DFT results

When tetrakis(dimethylamido)hafnium adsorbed on a full inhibitor layer of bis(dimethylamino)dimethylsilane (bound by SiMe2(NMe2)2 + H* → SiC4H12N* + C2H7N; 2.1 per nm²) on amorphous SiO2 with 4.1 OH per nm² (1.45 nm² cell, gas at 10 Pa) is calculated with transition-state theory on optB88-vdW//r2SCAN+rVV10 (remark: not checked against measurements; one patch of a glass that a learned potential made; the slab has a lower form; with estimated vibrations), the base-10 logarithm of the equilibrium fractional coverage of the intact adsorbate at 250 °C, without reactions is -6.5.
When bis(cyclopentadienyl)dimethylhafnium adsorbed on a full inhibitor layer of butanal (bound by butanal → C4H7O* + ½ H2; 4.0 per nm²) on clean W(110) (in-plane cell area 1.48 nm², pressure of the gas 10 Pa) is calculated with transition-state theory on rev-vdW-DF2//r2SCAN+rVV10 (remark: not checked against measurements; with estimated vibrations), the base-10 logarithm of the equilibrium fractional coverage of the intact adsorbate at 250 °C, without reactions is -10.6.
We ran transition-state theory on ωB97M-V//r2SCAN+rVV10 on tricarbonyl(trimethylenemethane)ruthenium adsorbed on a full inhibitor layer of (dimethylamino)trimethylsilane (bound by SiMe3(NMe2) + H* → SiC3H9* + C2H7N; 2.0 per nm²), less one molecule per cell, on OH- and NH-terminated β-Si3N4(0001) (6.0 OH/nm², 6.0 NH/nm²) (in-plane cell area 1.50 nm², pressure of the gas 10 Pa) (remark: not checked against measurements; the slab has a lower form; with estimated vibrations) and found that its base-10 logarithm of the equilibrium fractional coverage of the intact adsorbate at 250 °C, without reactions is -7.1.
When tricarbonyl(trimethylenemethane)ruthenium adsorbed on a full inhibitor layer of pyridine (bound by pyridine → C5H4N* + ½ H2; 4.6 per nm²) on bare Mo(110) (1.54 nm² cell, gas at 10 Pa) is calculated with transition-state theory on optB88-vdW//r2SCAN+rVV10 (remark: not checked against measurements; with estimated vibrations), the base-10 logarithm of the equilibrium fractional coverage of the intact adsorbate at 250 °C, without reactions is -8.5.
When tetrakis(dimethylamido)hafnium adsorbed on a full inhibitor layer of hexafluoroacetylacetone (enol) (bound by Hhfac → C5HO2F6* + ½ H2; 2.5 per nm²) on bare Ru(0001) (1.57 nm² cell, gas at 10 Pa) is calculated with transition-state theory on r2SCAN+rVV10 (remark: not checked against measurements; with estimated vibrations), the base-10 logarithm of the equilibrium fractional coverage of the intact adsorbate at 250 °C, without reactions is -7.7.
When bis(dimethylamino)dimethylsilane adsorbed on a-WO3 with 4.1 OH/nm² (W native oxide model) (in-plane cell area 1.46 nm², pressure of the gas 10 Pa) is calculated with transition-state theory on HSE06-D3(BJ)//r2SCAN+rVV10 (remark: not checked against measurements; one patch of a glass that a learned potential made), the base-10 logarithm of the equilibrium fractional coverage of the intact adsorbate at 250 °C, without reactions is -9.1.
When B2H6 adsorbed on amorphous Si2N2O with 1.7 NH2, 3.4 OH and 3.4 NH per nm² (1.18 nm² cell, gas at 10 Pa) is calculated with transition-state theory on optB88-vdW//r2SCAN+rVV10 (remark: not checked against measurements; one patch of a glass that a learned potential made; the slab has a lower form), the base-10 logarithm of the equilibrium fractional coverage of the intact adsorbate at 250 °C, without reactions is -7.0.
When tetrakis(ethylmethylamido)hafnium adsorbed on a full inhibitor layer of aniline (bound by aniline + OH* → C6H6N* + H2O; 4.2 per nm²) on amorphous HfO2 with 6.7 OH per nm² (1.19 nm² cell, gas at 10 Pa) is calculated with transition-state theory on rev-vdW-DF2//r2SCAN+rVV10 (remark: not checked against measurements; crowded by its periodic images; one patch of a glass that a learned potential made; with estimated vibrations), the base-10 logarithm of the equilibrium fractional coverage of the intact adsorbate at 250 °C, without reactions is -10.4.
When HfCl4 adsorbed on a full inhibitor layer of aniline (bound by aniline → C6H6N* + ½ H2; 4.5 per nm²), less one molecule per cell, on bare TiN(100) slab (in-plane cell area 1.78 nm², pressure of the gas 10 Pa) is calculated with transition-state theory on r2SCAN+rVV10 (remark: not checked against measurements; with estimated vibrations), the base-10 logarithm of the equilibrium fractional coverage of the intact adsorbate at 250 °C, without reactions is -6.8.
We ran transition-state theory on HSE06-D3(BJ)//r2SCAN+rVV10 on MoO2Cl2 adsorbed on a full inhibitor layer of HCOOH (bound by HCOOH + OH* → CHO2* + H2O; 4.5 per nm²), less one molecule per cell, on amorphous Al2O3 with 7.2 OH per 100 Å² of surface (in-plane cell area 1.11 nm², pressure of the gas 10 Pa) (remark: not checked against measurements; one patch of a glass that a learned potential made; the slab has a lower form; with estimated vibrations) and found that its base-10 logarithm of the equilibrium fractional coverage of the intact adsorbate at 400 °C, without reactions is -7.1.
We ran transition-state theory on r2SCAN+rVV10 on bis(ethylcyclopentadienyl)ruthenium adsorbed on a full inhibitor layer of pyridine (bound by pyridine + H* → C5H6N*; 1.4 per nm²) on amorphous TiO2 with 4.1 OH per 100 Å² of surface (in-plane cell area 1.46 nm², pressure of the gas 10 Pa) (remark: not checked against measurements; one patch of a glass that a learned potential made; the reference layer relaxed to a lower form; with estimated vibrations) and found that its base-10 logarithm of the equilibrium fractional coverage of the intact adsorbate at 250 °C, without reactions is -5.8.
We ran transition-state theory on ωB97M-V//r2SCAN+rVV10 on HfCl4 adsorbed on a full inhibitor layer of acetylacetone (enol) (bound by Hacac + OH* → C5H7O2* + H2O; 3.1 per nm²), less one molecule per cell, on amorphous Ta2O5 with 4.7 OH per 100 Å² of surface (in-plane cell area 1.27 nm², pressure of the gas 10 Pa) (remark: not checked against measurements; one patch of a glass that a learned potential made; the slab has a lower form; with estimated vibrations) and found that its base-10 logarithm of the equilibrium fractional coverage of the intact adsorbate at 250 °C, without reactions is 0.0.
When MoCl5 adsorbed on a full inhibitor layer of butanethiol (bound by BuSH → C4H9S* + ½ H2; 6.1 per nm²) on clean Cu(111) (in-plane cell area 1.48 nm², pressure of the gas 10 Pa) is calculated with transition-state theory on rev-vdW-DF2//r2SCAN+rVV10 (remark: not checked against measurements; the adsorbed precursor is ionized, so this holds only at about one per cell; with estimated vibrations), the base-10 logarithm of the equilibrium fractional coverage of the intact adsorbate at 400 °C, without reactions is -5.9.
When bis(ethylcyclopentadienyl)ruthenium adsorbed on a full inhibitor layer of (dimethylamino)trimethylsilane (bound by SiMe3(NMe2) + H* → SiC3H9* + C2H7N; 3.4 per nm²) on Si(100)-(2×1), with one OH and one H on each dimer, and every OH on the same side of the row (1.18 nm² cell, gas at 10 Pa) is calculated with transition-state theory on optB88-vdW//r2SCAN+rVV10 (remark: not checked against measurements; crowded by its periodic images; with estimated vibrations), the base-10 logarithm of the equilibrium fractional coverage of the intact adsorbate at 250 °C, without reactions is -6.7.
When bis(ethylcyclopentadienyl)ruthenium adsorbed on a full inhibitor layer of trimethoxy(propyl)silane (bound by Si(nPr)(OMe)3 + H* → SiC5H13O2* + CH4O; 2.3 per nm²), less one molecule per cell, on hydroxylated (-111) surface of monoclinic ZrO2, with 4.5 bridging OH groups per nm² (in-plane cell area 1.33 nm², pressure of the gas 10 Pa) is calculated with transition-state theory on rev-vdW-DF2//r2SCAN+rVV10 (remark: not checked against measurements; with estimated vibrations), the base-10 logarithm of the equilibrium fractional coverage of the intact adsorbate at 250 °C, without reactions is -5.4.
When bis(ethylcyclopentadienyl)ruthenium adsorbed on a full inhibitor layer of ethanol (bound by EtOH + OH* → C2H5O* + H2O; 5.6 per nm²) on Cu2O(100) with bridging OH at an areal density of 5.6/nm², standing in for copper's native oxide (in-plane cell area 1.43 nm², pressure of the gas 10 Pa) is calculated with transition-state theory on r2SCAN+rVV10 (remark: not checked against measurements; with estimated vibrations), the base-10 logarithm of the equilibrium fractional coverage of the intact adsorbate at 250 °C, without reactions is -9.8.